Simulation summary

Task: estimate the optB88-vdW result for V substituting for W (next to 2 S and 4 Se) in W3ReSSe7 [P1] (1 in 6) (remark: doubtful: it includes the strain energy of another functional's geometry).
Answer: ΔE_sub -0.7 eV

Task: estimate the HSE06 hybrid DFT result for In_{Ga} in RhCoZnGa [F-43m] (1 in 8).
Answer: ΔE_sub 1.0 eV

Q: What does MACE-MPA-0 (machine-learned potential) give for Be_{In} in NaCl-type InTe (1 in 16)?
A: The ΔE_sub is 0.9 eV.

Q: What does vdW-DF3-opt2 give for In_{Ge} in BeAg₂GeS₄ [I-4] (1 in 4) (remark: doubtful: it includes the strain energy of another functional's geometry)?
A: The ΔE_sub is 0.3 eV.

Task: estimate the DFT (PBEsol) result for Ta_{Zr} in Ba₂ZrTiO₆ [P4mm] (1 in 4).
Answer: ΔE_sub 1.6 eV

Q: What does DFT (PBEsol) give for Cd_{Ga} (site 2 of 2) in In₂Ga₃Sb₅ [F222] (1 in 9)?
A: The ΔE_sub is 0.5 eV.

Q: What does HSE06 hybrid DFT give for Pb_{Ga} (site 2 of 2) in Ag₁₂Ga₃Sn [P4/mmm] (1 in 6) (remark: doubtful: it relaxed to a cell whose proportions differ from the given one's by over 8%)?
A: The ΔE_sub is 0.4 eV.

Q: What does DFT-LDA give for Ca substituting for Cd in CdAs2 [I4122] (1 in 16) (remark: doubtful: it includes the strain energy of another functional's geometry)?
A: The ΔE_sub is -1.9 eV.

Task: estimate the r2SCAN meta-GGA result for Pb_{Ti} (11-fold site) in Ti₂Sn [P6₃/mmc] (1 in 24).
Answer: ΔE_sub 3.0 eV

Q: What does DFT (PBEsol) give for Au_{Pt} in V₆PtIn [Pm-3] (1 in 4)?
A: The ΔE_sub is 1.4 eV.

Task: estimate the MS1 result for Mo substituting for Mg in Mg2SiO4 [Fd-3m] (1 in 16) (remark: doubtful: it includes the strain energy of another functional's geometry).
Answer: ΔE_sub 5.2 eV

Task: estimate the DFT-LDA result for S_{O} (4-fold site) in Ti₃O₄ [I4/mmm] (1 in 20) (remark: doubtful: it includes the strain energy of another functional's geometry).
Answer: ΔE_sub 4.5 eV

Q: What does DFT (PBEsol) give for Al substituting for Sn in Ti5Ga2Sn [Fmmm] (1 in 4)?
A: The ΔE_sub is 0.7 eV.

Task: estimate the r2SCAN meta-GGA result for Hf_{Zr} (site 1 of 2) in Zr₂Ti₃NbN₆ [P3m1] (1 in 8) (remark: doubtful).
Answer: ΔE_sub 0.0 eV

Task: estimate the r2SCAN meta-GGA result for Hf_{Ta} in TaNbCo₃Cu [R3m] (1 in 4).
Answer: ΔE_sub -0.5 eV

Task: estimate the r²SCAN+SOC result for Sn substituting for Sb in Sc4C2SbP [P-6m2] (1 in 4) (remark: doubtful: it includes the strain energy of another functional's geometry).
Answer: ΔE_sub 0.3 eV